Computed values

crystal, symmetry, case, theory, remark, result, experiment
cubic Be4FeGe, F-43m, -, r2SCAN meta-GGA, -, net magnetic moment μ 0.00 μB per atom, -
rock-salt GdO, -, -, r2SCAN meta-GGA, -, formation enthalpy -2.96 eV/atom, -
triclinic VCrF8, P-1, -, r2SCAN+U+rVV10, -, volume per atom 12.7 Å³/atom, -
Rb2ThIrO6, R3, -, r2SCAN meta-GGA, -, formation enthalpy -2.01 eV/atom, -
orthorhombic AuTlSe, Pmma, -, r2SCAN meta-GGA, -, ρ_calc 9.30 g/cm³; formation energy ΔE_cp relative to the most competing phases 5 meV atom⁻¹; cohesive energy E_c 2.99 eV/atom, -
trigonal WIn4O5, P-3m1, -, r2SCAN meta-GGA, -, largest atom-resolved magnetic moment 0.77 Bohr magnetons; magnetisation μ_0M 0.10 T; Fermi-level spin polarization magnitude 50 %; magnetic energy difference ΔE = E_other − E_FM (lowest-energy other order) 13 meV per magnetic atom, -
CaTiRhAgBi3, P4/nmm, -, r2SCAN meta-GGA, -, ρ_calc 8.90 g/cm³; formation energy ΔE_cp relative to the most competing phases 180 meV atom⁻¹; cohesive energy E_c 3.49 eV/atom; DOS at E_F 0.61 per eV per atom, -
monoclinic ZrHfFeS5, P2/c, -, r2SCAN+rVV10, -, formation enthalpy -1.47 eV/atom, -
hexagonal Y8Si, P-62m, -, r2SCAN meta-GGA, -, largest atom-resolved magnetic moment 0.08 Bohr magnetons; magnetisation μ_0M 0.00 T; Fermi-level spin polarization magnitude 0.00 %; magnetic energy difference ΔE = E_other − E_FM (lowest-energy other order) -7 meV per magnetic atom, -
InAlN2, Pna21, -, r2SCAN meta-GGA, -, formation enthalpy -0.85 eV/atom, -
monoclinic TiCa4O5, C2/m, -, r2SCAN+U, -, net magnetic moment μ 0.00 μB per atom, -
MnTiO3, R3c, -, HSE06 hybrid DFT, -, computed bandgap 3.15 eV, -
tetragonal Hg2AgPu5, I4/mcm, -, r2SCAN meta-GGA, -, net magnetic moment μ 3.92 μB per atom, -
MnGa2Si3, P-4m2, -, r2SCAN meta-GGA, -, volume per atom 17.6 Å³/atom, -
orthorhombic WZrMgN4, Pnma, non-spin-polarized, r2SCAN meta-GGA, -, volume per atom 13.3 Å³/atom, -
trigonal Fe2Bi2O5, P-3, -, r2SCAN+U+rVV10, -, ρ_calc 8.28 g/cm³; formation energy ΔE_cp relative to the most competing phases 78 meV atom⁻¹; DOS at E_F 0.05 per eV per atom, -
hexagonal LuEr2C2, P6_3/mmc, -, r2SCAN meta-GGA, 4f moments left out, net magnetic moment μ 0.00 μB per atom, -
HgCd2Te3, Imm2, -, HSEsol, -, net magnetic moment μ 0.00 μB per atom, -
Mo2CoNiPt3, P21/m, -, r2SCAN meta-GGA, -, volume per atom 14.1 Å³/atom, -
tetragonal YI2, I4/mmm, -, r2SCAN meta-GGA, -, net magnetic moment μ 0.00 μB per atom, -
In4B, R-3, -, r2SCAN meta-GGA, -, formation enthalpy 0.07 eV/atom, -
triclinic (C2H5ON)(As4O6), P-1, -, HSE06+D3, -, net magnetic moment μ 0.00 μB per atom, -
Au2Ga, Pnma, -, r2SCAN meta-GGA, -, net magnetic moment μ 0.00 μB per atom, -
BaY2MnHPO2F2, R3m, (0001) surface, r2SCAN meta-GGA, may be polar, surface energy 1.69 J/m^2, -
triclinic Mo2Fe4O9, P-1, -, r2SCAN+U, -, volume per atom 10.8 Å³/atom, -
orthorhombic ReBr2Cl2, Fdd2, -, r2SCAN+rVV10, -, net magnetic moment μ 0.00 μB per atom, -
CdFe2S4, P-3m1, -, HSE06 hybrid DFT, -, computed bandgap 1.37 eV, -
monoclinic Cu3TiSi3, C2/m, -, r2SCAN meta-GGA, -, net magnetic moment μ 0.00 μB per atom, -
cubic Sn13Fe4Ca3, Pm-3n, -, r2SCAN meta-GGA, -, formation enthalpy -0.09 eV/atom, -
rhombohedral AlInO3, R3c, -, HSE06 hybrid DFT, -, computed minimum direct energy gap 4.22 eV; ρ_calc 6.22 g/cm³; formation energy ΔE_cp relative to the most competing phases 67 meV atom⁻¹, -
orthorhombic AlLiH4, Pnma, -, r2SCAN meta-GGA, -, ρ_calc 1.11 g/cm³; formation energy ΔE_cp relative to the most competing phases 56 meV atom⁻¹; cohesive energy E_c 2.59 eV/atom, "AlLiH4 (P21/c): cohesive energy 1472.7 kJ/mol (standard enthalpy of atomisation at 298 K); AlLiH4 (phase not stated): density 0.917 g/cm³ (298 K, monoclinic)"
triclinic BiY2SrSe6, P-1, -, r2SCAN meta-GGA, -, volume per atom 30.9 Å³/atom, -